formula  space group  theory  result
BaCaMg  P4/nmm  PET-OMAD-S (machine-learned potential)  shear modulus (Hill average) 8.93 GPa; Young's modulus (Hill average) 22.22 GPa; elastic constant C11 23.00 GPa; elastic constant C12 9.57 GPa; elastic constant C13 11.84 GPa; elastic constant C33 18.11 GPa
Be2Zn3S4Se  I-4m2  PET-MAD-S 1.6 (machine-learned potential)  shear modulus (Hill average) 43.81 GPa; Young's modulus (Hill average) 111.1 GPa; elastic constant C11 145.8 GPa; elastic constant C12 29.67 GPa; elastic constant C13 61.32 GPa; elastic constant C33 120.4 GPa
monoclinic Cs3RbBr8  Cm  PET-OMat-S+D3(BJ) (machine-learned potential)  shear modulus (Hill average) 2.76 GPa; Young's modulus (Hill average) 7.59 GPa; highest zone-centre vibration of the computed cell 212.4 cm⁻¹; energy of mixing from CsBr2 and RbBr2 in the C2/m structure 2.153 meV/atom; Poisson's ratio (Hill average) 0.378; longitudinal speed of sound in a polycrystal 2.013 km/s
SrZrF6  Fm-3m  DFT (PBEsol)  shear modulus (Hill average) 18.95 GPa; Young's modulus (Hill average) 50.56 GPa; Poisson's ratio (Hill average) 0.335